Task: estimate the DFT (r2SCAN) result for the (10-10) surface of Y2CuAl3 in P63/mmc (14.3 Å film).
Answer: average nearest-neighbour interatomic distance 2.832 Å, film thickness measured between the outermost atomic centers 12.92 Å and smallest interatomic separation 2.651 Å

Task: estimate the optB88-vdW result for the (112̄0) facet of calcium indium germanide CaIn₂Ge₂ in P3̄m1, no. 164 (film thickness 8.9 Å).
Answer: calculated band gap 0.00 eV

Q: What does DFT (r2SCAN) give for the (101̄0) facet of magnesium vanadium nitride MgVN₂ in R3̄m, no. 166 (film thickness 6.7 Å) (remark: doubtful)?
A: The largest local spin magnetic moment μ_spin is 1.255 μ_B.

Task: estimate the PET-MAD-S 1.6+D3(BJ) (machine-learned potential) result for beta-Na₂ThF₆.
Answer: E_f -3.90 eV/atom